At the r2SCAN+rVV10 level, one H2 molecule in Si₅₂N₅₆H₁₆ supercell representing Si-rich amorphous SiN:H with 13 at% H (at one cell's lowest site, centred 2.48 Å from the nearest atom of the undisturbed glass, closest contact H to H 2.20 Å, at rest) (remark: the glass is a bond-switching model) shows an overall charge on the molecule by Bader partitioning of -0.01 e, a guest molecule bond length of 0.748 Å, a maximum displacement d_max of any glass atom of 0.67 Å and a strain energy of the glass network of 0.00 eV.